Simulation summary

1. ALD surface step NH3* + I* → NH2* + HI* on the Al-terminated γ-TiAl(110) slab: harmonic transition-state theory on optB88-vdW//rev-vdW-DF2 (remark: the same calculation in rev-vdW-DF2 missed its lab check on barriers; a lower minimum lies just before the saddle; only an estimate, as no saddle converged) log10 of the forward rate constant in s⁻¹ (200 °C, per site at unit coverages) -2.3, log10 of the forward rate constant in s⁻¹ (300 °C, per site at unit coverages) 0.5, log10 of the forward rate constant in s⁻¹ (400 °C, per site at unit coverages) 2.5
2. SiHI3(ads) → SiHI2(ads) + I(ads) on Si-terminated Mo3Si(110): harmonic transition-state theory on RPBE//rev-vdW-DF2 (remark: it probably has a faster way to split) log10 of the forward rate constant in s⁻¹ (200 °C) 11.1, log10 of the forward rate constant in s⁻¹ (300 °C) 11.3, log10 of the forward rate constant in s⁻¹ (400 °C) 11.5, log10 of the backward rate constant in s⁻¹ (300 °C, per site at unit coverages) 6.0, log10 of the reaction probability per collision from the gas (300 °C) -0.4
3. reaction Ru(EtCp)* → Ru(cyclo[C(CHCH3)CHCHCHCH])* + H* on Ru(10-11): harmonic transition-state theory on r²SCAN+rVV10//rev-vdW-DF2 (remark: the same calculation in rev-vdW-DF2 missed its lab check on barriers) log10 of the forward rate constant in s⁻¹ (200 °C) 7.6, log10 of the forward rate constant in s⁻¹ (300 °C) 8.5, log10 of the forward rate constant in s⁻¹ (400 °C) 9.2, log10 of the backward rate constant in s⁻¹ (300 °C, per site at unit coverages) 2.7
4. the reaction Ru(acac)(CO)* → Ru(acac)* + CO* on Ru/Si-terminated CsCl-type RuSi(110), acac: acetylacetonate: harmonic transition-state theory on r²SCAN+rVV10//rev-vdW-DF2 (remark: the same calculation in rev-vdW-DF2 missed its lab check on barriers) log10 of the forward rate constant in s⁻¹ (200 °C) 2.8, log10 of the forward rate constant in s⁻¹ (300 °C) 4.7, log10 of the forward rate constant in s⁻¹ (400 °C) 6.1, log10 of the backward rate constant in s⁻¹ (300 °C, per site at unit coverages) 8.4
5. splitting of SiClN(CH3)2* into N(CH3)2* and SiCl* on the CoSi2(111) surface with silicon as the outermost layer: harmonic transition-state theory on r²SCAN+rVV10//rev-vdW-DF2 (remark: the same calculation in rev-vdW-DF2 missed its lab check on barriers) log10 of the forward rate constant in s⁻¹ (200 °C) 8.0, log10 of the forward rate constant in s⁻¹ (300 °C) 8.9, log10 of the forward rate constant in s⁻¹ (400 °C) 9.5, log10 of the backward rate constant in s⁻¹ (300 °C, per site at unit coverages) 7.7
6. reaction Rh(EtCp)(cod)* + H* → Rh(cod)* + EtCpH* on Rh(211), EtCpH: 1-ethylcyclopentadiene, cod: 1,5-cyclooctadiene: harmonic transition-state theory on r²SCAN+rVV10//rev-vdW-DF2 (remark: the same calculation in rev-vdW-DF2 missed its lab check on barriers; the barrier may be far too high, as the path may not begin at the reactant's lowest pose; only an estimate, as no saddle converged; the slab's lower magnetic state isn't used) log10 of the forward rate constant in s⁻¹ (200 °C, per site at unit coverages) -1.2, log10 of the forward rate constant in s⁻¹ (300 °C, per site at unit coverages) 1.6, log10 of the forward rate constant in s⁻¹ (400 °C, per site at unit coverages) 3.6, log10 of the backward rate constant in s⁻¹ (300 °C, per site at unit coverages) -9.4
7. reaction C2H6* → 2 CH3* on Si-terminated C54-TiSi2(111): harmonic transition-state theory on RPBE//rev-vdW-DF2 (remark: the reactant is unbound in this method, so this means little) log10 of the forward rate constant in s⁻¹ (200 °C) -14.9, log10 of the forward rate constant in s⁻¹ (300 °C) -10.2, log10 of the forward rate constant in s⁻¹ (400 °C) -6.8
8. splitting of CHCCH* into CHC* and CH* on the RuAl(100) surface with aluminum as the outermost layer: harmonic transition-state theory on optB88-vdW//rev-vdW-DF2 (remark: the same calculation in rev-vdW-DF2 missed its lab check on barriers) log10 of the forward rate constant in s⁻¹ (200 °C) -3.3, log10 of the forward rate constant in s⁻¹ (300 °C) -0.6, log10 of the forward rate constant in s⁻¹ (400 °C) 1.4, log10 of the backward rate constant in s⁻¹ (300 °C, per site at unit coverages) 8.4
9. Si2H6(ad) → 2 SiH3(ad) on Mo(110) ((CH3)3CN precoverage: 2.9 nm⁻²), surface cell area 1.75 nm²: harmonic transition-state theory on rev-vdW-DF2 (remark: this method missed its lab check on clean surfaces' barriers; it may split as it lands; the path may rise further; only an estimate, as no saddle converged) log10 of the forward rate constant in s⁻¹ (200 °C) 8.2, log10 of the forward rate constant in s⁻¹ (300 °C) 8.7, log10 of the forward rate constant in s⁻¹ (400 °C) 9.1
10. splitting of Ta(C2H4)Br4* into TaBr4* and C2H4* on the Al3Ta(110) surface with aluminum as the outermost layer: harmonic transition-state theory on optB88-vdW//rev-vdW-DF2 (remark: the same calculation in rev-vdW-DF2 missed its lab check on barriers) log10 of the forward rate constant in s⁻¹ (200 °C) 6.4, log10 of the forward rate constant in s⁻¹ (300 °C) 7.7, log10 of the forward rate constant in s⁻¹ (400 °C) 8.6, log10 of the backward rate constant in s⁻¹ (300 °C, per site at unit coverages) 1.3
11. CHCHCHCHC(ads) → CHCCHCHC(ads) + H(ads) on the Ni(111) surface: harmonic transition-state theory on RPBE//rev-vdW-DF2 log10 of the forward rate constant in s⁻¹ (200 °C) 7.0, log10 of the forward rate constant in s⁻¹ (300 °C) 8.2, log10 of the forward rate constant in s⁻¹ (400 °C) 9.0, log10 of the backward rate constant in s⁻¹ (300 °C, per site at unit coverages) 4.4
12. reaction Ir(Me-amd)(CO)2* + H* → Ir(CO)2* + HMe-amd* on Si-terminated IrSi(011) (axes b < a < c), HMe-amd: N,N'-dimethylacetamidine, Me-amd: N,N'-dimethylacetamidinate: harmonic transition-state theory on RPBE//rev-vdW-DF2 log10 of the forward rate constant in s⁻¹ (200 °C, per site at unit coverages) 8.6, log10 of the forward rate constant in s⁻¹ (300 °C, per site at unit coverages) 9.3, log10 of the forward rate constant in s⁻¹ (400 °C, per site at unit coverages) 9.8, log10 of the backward rate constant in s⁻¹ (300 °C, per site at unit coverages) -1.8
13. WO2F(ads) → WOF(ads) + O(ads) on the W(110) surface: harmonic transition-state theory on RPBE//rev-vdW-DF2 log10 of the forward rate constant in s⁻¹ (200 °C) 12.5, log10 of the forward rate constant in s⁻¹ (300 °C) 12.6, log10 of the forward rate constant in s⁻¹ (400 °C) 12.6, log10 of the backward rate constant in s⁻¹ (300 °C, per site at unit coverages) 5.9
14. reaction AlH(Me-amd)* → Al(Me-amd)* + H* on Al/Ni-terminated NiAl(110), Me-amd: N,N'-dimethylacetamidinate: harmonic transition-state theory on RPBE//rev-vdW-DF2 log10 of the forward rate constant in s⁻¹ (200 °C) 12.2, log10 of the forward rate constant in s⁻¹ (300 °C) 12.4, log10 of the forward rate constant in s⁻¹ (400 °C) 12.5, log10 of the backward rate constant in s⁻¹ (300 °C, per site at unit coverages) 11.4
15. loss of one Br atom from adsorbed SiBr4 to the surface, forming SiBr3* and Br*, on Si-terminated WSi2(112) in the tetragonal phase: harmonic transition-state theory on rev-vdW-DF2 (remark: this method missed its lab check on barriers) log10 of the forward rate constant in s⁻¹ (200 °C) 10.4, log10 of the forward rate constant in s⁻¹ (300 °C) 10.9, log10 of the forward rate constant in s⁻¹ (400 °C) 11.2, log10 of the backward rate constant in s⁻¹ (300 °C, per site at unit coverages) -4.3, log10 of the reaction probability per collision from the gas (300 °C) -1.5
16. the reaction IrF6* + H* → IrF5* + HF* on Ir(211): harmonic transition-state theory on RPBE//rev-vdW-DF2 (remark: only an estimate, as no saddle converged) log10 of the forward rate constant in s⁻¹ (200 °C, per site at unit coverages) 1.1, log10 of the forward rate constant in s⁻¹ (300 °C, per site at unit coverages) 3.5, log10 of the forward rate constant in s⁻¹ (400 °C, per site at unit coverages) 5.1, log10 of the backward rate constant in s⁻¹ (300 °C, per site at unit coverages) -0.7
17. the reaction CHCHC* → C2H2* + C* on Pt(111): harmonic transition-state theory on r²SCAN+rVV10//rev-vdW-DF2 (remark: the same calculation in rev-vdW-DF2 missed its lab check on barriers) log10 of the forward rate constant in s⁻¹ (200 °C) -0.7, log10 of the forward rate constant in s⁻¹ (300 °C) 1.8, log10 of the forward rate constant in s⁻¹ (400 °C) 3.5, log10 of the backward rate constant in s⁻¹ (300 °C, per site at unit coverages) -0.6
18. the reaction BC* → B* + C* on Al/Sc-terminated Al3Sc(111): harmonic transition-state theory on r²SCAN+rVV10//rev-vdW-DF2 (remark: the same calculation in rev-vdW-DF2 missed its lab check on barriers) log10 of the forward rate constant in s⁻¹ (200 °C) 0.7, log10 of the forward rate constant in s⁻¹ (300 °C) 2.8, log10 of the forward rate constant in s⁻¹ (400 °C) 4.3
19. the reaction CH3* → CH2* + H* on Al-terminated Al3Ti(110): harmonic transition-state theory on r²SCAN+rVV10//rev-vdW-DF2 (remark: the same calculation in rev-vdW-DF2 missed its lab check on barriers) log10 of the forward rate constant in s⁻¹ (200 °C) 3.6, log10 of the forward rate constant in s⁻¹ (300 °C) 5.0, log10 of the forward rate constant in s⁻¹ (400 °C) 6.0, log10 of the backward rate constant in s⁻¹ (300 °C, per site at unit coverages) 6.3
20. dissociation step cyclo[C(CH2CH3)(SiH3)CHCHCHCH]_ads → CpEt_ads + SiH3_ads on the NiSi2(111) slab terminated by Si: harmonic transition-state theory on rev-vdW-DF2 (remark: this method missed its lab check on barriers) log10 of the forward rate constant in s⁻¹ (200 °C) 5.3, log10 of the forward rate constant in s⁻¹ (300 °C) 6.7, log10 of the forward rate constant in s⁻¹ (400 °C) 7.8, log10 of the backward rate constant in s⁻¹ (300 °C, per site at unit coverages) -2.6, log10 of the reaction probability per collision from the gas (300 °C) -4.6
21. CF2C(O)O(ads) → CFC(O)O(ads) + F(ads) on the Cu(111) surface: harmonic transition-state theory on r²SCAN+rVV10//rev-vdW-DF2 (remark: the same calculation in rev-vdW-DF2 missed its lab check on barriers) log10 of the forward rate constant in s⁻¹ (200 °C) 6.5, log10 of the forward rate constant in s⁻¹ (300 °C) 7.7, log10 of the forward rate constant in s⁻¹ (400 °C) 8.6, log10 of the backward rate constant in s⁻¹ (300 °C, per site at unit coverages) 6.7
22. decomposition of chemisorbed or physisorbed AlH3F to surface-bound AlH2F and H on Al/Rh-terminated RhAl(110): harmonic transition-state theory on rev-vdW-DF2 (remark: this method missed its lab check on barriers) log10 of the forward rate constant in s⁻¹ (200 °C) 12.7, log10 of the forward rate constant in s⁻¹ (300 °C) 12.8, log10 of the forward rate constant in s⁻¹ (400 °C) 12.9, log10 of the backward rate constant in s⁻¹ (300 °C, per site at unit coverages) 8.5
23. the reaction Si3H8* + Cl* → SiH3SiH2SiH2* + HCl* on Mo/Si-terminated tetragonal MoSi2(110): harmonic transition-state theory on RPBE//rev-vdW-DF2 (remark: an adsorbate has partly split) log10 of the forward rate constant in s⁻¹ (200 °C, per site at unit coverages) 1.6, log10 of the forward rate constant in s⁻¹ (300 °C, per site at unit coverages) 3.6, log10 of the forward rate constant in s⁻¹ (400 °C, per site at unit coverages) 5.0
24. CH3CH2CH3(ads) → CH3CH2CH2(ads) + H(ads) on Si-terminated NbSi2(10-12): harmonic transition-state theory on rev-vdW-DF2 (remark: this method missed its lab check on barriers) log10 of the forward rate constant in s⁻¹ (200 °C) -0.2, log10 of the forward rate constant in s⁻¹ (300 °C) 1.9, log10 of the forward rate constant in s⁻¹ (400 °C) 3.3, log10 of the backward rate constant in s⁻¹ (300 °C, per site at unit coverages) -0.8, log10 of the reaction probability per collision from the gas (300 °C) -10.7
25. the reaction SiHF3* → SiF3* + H* on Ni/Si-terminated NiSi(111): harmonic transition-state theory on r²SCAN+rVV10//rev-vdW-DF2 (remark: the same calculation in rev-vdW-DF2 missed its lab check on barriers) log10 of the forward rate constant in s⁻¹ (200 °C) 8.5, log10 of the forward rate constant in s⁻¹ (300 °C) 9.0, log10 of the forward rate constant in s⁻¹ (400 °C) 9.4, log10 of the backward rate constant in s⁻¹ (300 °C, per site at unit coverages) -1.9, log10 of the reaction probability per collision from the gas (300 °C) -3.9
26. decomposition of chemisorbed or physisorbed CH3NC(CH3)NCH2 to surface-bound CH3NC(CH3)NCH and H on Al/Co-terminated CoAl(110): harmonic transition-state theory on r²SCAN+rVV10//rev-vdW-DF2 (remark: the same calculation in rev-vdW-DF2 missed its lab check on barriers; the slab's lower magnetic state isn't used) log10 of the forward rate constant in s⁻¹ (200 °C) 13.0, log10 of the forward rate constant in s⁻¹ (300 °C) 13.1, log10 of the forward rate constant in s⁻¹ (400 °C) 13.1, log10 of the backward rate constant in s⁻¹ (300 °C, per site at unit coverages) 6.4, log10 of the reaction probability per collision from the gas (300 °C) 0.0
27. reaction Hf(MeCp)(NH2)* → Hf(MeCp)(NH)* + H* on Hf/N-terminated HfN(100): harmonic transition-state theory on rev-vdW-DF2 (remark: this method missed its lab check on barriers; the program warned about an electronic state; the barrier may be too low, as DFT didn't follow the whole path) log10 of the forward rate constant in s⁻¹ (200 °C) 6.5, log10 of the forward rate constant in s⁻¹ (300 °C) 7.6, log10 of the forward rate constant in s⁻¹ (400 °C) 8.3, log10 of the backward rate constant in s⁻¹ (300 °C, per site at unit coverages) 4.4
28. formation of MoO(NH2)Cl4* and H* from MoO(NH3)Cl4* on the Mo/N-terminated β-Mo2N(001) slab: harmonic transition-state theory on RPBE//rev-vdW-DF2 (remark: a much lower path may exist) log10 of the forward rate constant in s⁻¹ (200 °C) -16.2, log10 of the forward rate constant in s⁻¹ (300 °C) -11.4, log10 of the forward rate constant in s⁻¹ (400 °C) -8.0, log10 of the backward rate constant in s⁻¹ (300 °C, per site at unit coverages) -5.6
29. surface step NH2* + O* → NH* + OH* on the N/Ti-terminated (100) face of TiN: harmonic transition-state theory on r²SCAN+rVV10//rev-vdW-DF2 (remark: the same calculation in rev-vdW-DF2 missed its lab check on barriers) log10 of the forward rate constant in s⁻¹ (200 °C, per site at unit coverages) 6.3, log10 of the forward rate constant in s⁻¹ (300 °C, per site at unit coverages) 7.3, log10 of the forward rate constant in s⁻¹ (400 °C, per site at unit coverages) 8.0, log10 of the backward rate constant in s⁻¹ (300 °C, per site at unit coverages) 12.5
30. the reaction SiH2N(C(CH3)(NCH(CH3)2))(CH(CH3)2)* → SiHN(C(CH3)(NCH(CH3)2))(CH(CH3)2)* + H* on Co(0001): harmonic transition-state theory on rev-vdW-DF2 (remark: this method missed its lab check on barriers; the barrier may be far too high, as the path may not begin at the reactant's lowest pose) log10 of the forward rate constant in s⁻¹ (200 °C) 5.9, log10 of the forward rate constant in s⁻¹ (300 °C) 7.1, log10 of the forward rate constant in s⁻¹ (400 °C) 7.9, log10 of the backward rate constant in s⁻¹ (300 °C, per site at unit coverages) 5.4
31. SiH3N(CH3)2* → SiH2N(CH3)2* + H* on Si-terminated TiSi(210) (b < c < a): harmonic transition-state theory on rev-vdW-DF2 (remark: this method missed its lab check on barriers) log10 of the forward rate constant in s⁻¹ (200 °C) 13.0, log10 of the forward rate constant in s⁻¹ (300 °C) 13.1, log10 of the forward rate constant in s⁻¹ (400 °C) 13.1, log10 of the backward rate constant in s⁻¹ (300 °C, per site at unit coverages) 10.7, log10 of the reaction probability per collision from the gas (300 °C) 0.0
32. reaction Cu(cod)* → Cu* + cod* on Al-terminated θ-CuAl2(001), cod: 1,5-cyclooctadiene: harmonic transition-state theory on RPBE//rev-vdW-DF2 (remark: the saddle has no imaginary mode on a rigid slab; the surface itself rearranges) log10 of the forward rate constant in s⁻¹ (200 °C) 7.0, log10 of the forward rate constant in s⁻¹ (300 °C) 8.0, log10 of the forward rate constant in s⁻¹ (400 °C) 8.8